First-principles data

When Na<sub>3</sub>Ca<sub>2</sub>TaO<sub>6</sub> (space group Fddd) is calculated with DFT-r2SCAN, the one-dimensional r.m.s. amplitude of vibration of sodium atoms at 0 K is 0.064 angstrom, the one-dimensional r.m.s. amplitude of vibration of calcium atoms at 0 K is 0.044 angstrom, the one-dimensional r.m.s. amplitude of vibration of tantalum atoms at 0 K is 0.027 angstrom and the one-dimensional r.m.s. amplitude of vibration of oxygen atoms at 0 K is 0.054 angstrom. When BaSr<sub>4</sub>O<sub>5</sub> (space group C2/m) is calculated with DFT-r2SCAN, the one-dimensional r.m.s. amplitude of vibration of barium atoms at 0 K is 0.037 angstrom, the one-dimensional r.m.s. amplitude of vibration of strontium atoms at 0 K is 0.040 angstrom and the one-dimensional r.m.s. amplitude of vibration of oxygen atoms at 0 K is 0.064 angstrom.